La₃PAs₂ [Immm] by PBEsol (remark: without LO-TO splitting) → highest zone-center phonon frequency 224 cm-1
TaCo₄Al₅ [P4/mmm] by vdW-DF → density of states within about 0.2 eV of the Fermi level 0.485 states/eV per atom
In₂PSb (1 0 0) surface [C2], thickness t = 4.4 Å by r2SCAN+D3(BJ)-ATM+SOC → ionization energy 5.27 eV
Cs₂Cu₂ZrTe₄ [C222], Hf_Zr defect, sublattice concentration 1/4 by r2SCAN → lattice constant a 6.286 Å, lattice constant b 15.55 Å, lattice constant c 6.286 Å, mean distance from the doped site to its 4 nearest neighbours 2.714 Å, change in volume per atom -0.129 %
lanthanum yttrium oxide [P6̄m2], Sr_La defect, sublattice concentration 1/6 by r2SCAN → substitution energy 3.48 eV
Zr₃CoAl₃Sn₂ [P31m], Va_Al× defect, 27-atom supercell by PBEsol → net spin moment of the cell 0.000 μB, largest spin moment on one atom 0.000 μB
NbW₃Si₈ [P4/mmm], Sb_Si defect (site 4 of 4), sublattice concentration 1/32 by PBEsol → density of states within about 0.4 eV of the Fermi level 0.200 states/eV per atom
aluminum [I4/mmm], vanadium at a substitutional site, sublattice concentration 1/36 by LAK → density of states within about 0.4 eV of the Fermi level 0.388 states/eV per atom
La₂PTe (112̄0) surface [R3m], thickness t = 12.7 Å by PBEsol → density of states within about 0.2 eV of the Fermi level 0.565 states/eV per atom
Na₂PtI₆ [R3̄] by HLE17 → hole mass (harmonic mean over directions) 0.753 m_e
HoOH [F4̄3m] by r2SCAN → formation energy -2.54 eV/atom
Nb3Mo3PtAl [R3], Zn substituting for Al, 1 in 4 by r2SCAN → substitution energy 0.95 eV
YPdZn (101̄0) surface [P6̄2m], thickness t = 12.5 Å by HSE06 (remark: doubtful: it includes the strain energy of another functional's geometry) → surface energy 1.36 J/m2
Ti6NbMoC4 [R3m], neutral H interstitial, 24-atom cell, from the pure elements by r2SCAN → formation energy -0.84 eV
Cs2NaTiCl6 [Fm-3m], (110) surface, 7.3 Å film by HSE06 → electron affinity 3.09 eV
Sc3MnNi2 [P4/mmm], (110) surface, 4.4 Å film by PBEsol → net magnetic moment 0.36 μB/atom
Hf₂V₃Pt [R3̄m], Zn_Pt defect, sublattice concentration 1/4 by HSE06 → density of states within about 0.4 eV of the Fermi level 0.606 states/eV per atom
SrCuSb [P4/nmm] by r2SCAN → density of states within about 0.4 eV of the Fermi level 0.120 states/eV per atom
silica [Cc], Sb_Si defect (site 2 of 2), sublattice concentration 1/12 by r2SCAN+D3(BJ) → net spin moment of the cell 1 μB, largest spin moment on one atom 0.203 μB
La₂NiGa₆ (1 1 0) surface [Fm3̄m], thickness t = 9.4 Å by SOGGA → work function 3.87 eV
Hf₄Ta₃C₇ [C2/m] by r2SCAN → volume 11.8 Å³/atom
Y₃Ge₂Si₂ (0 0 1) surface [C2/m], thickness t = 6.7 Å by HSE06 → density of states within about 0.2 eV of the Fermi level 0.457 states/eV per atom
Ta₂WMn [Pmma] by r2SCAN → bulk modulus 252 GPa
CdZn₃S₃Se [Pma2], Va_Zn× defect (next to 3 S and 1 Se), 32-atom host supercell, chemical potentials taken from the elemental phases by SevenNet-0 (machine-learned potential) → formation energy 2.82 eV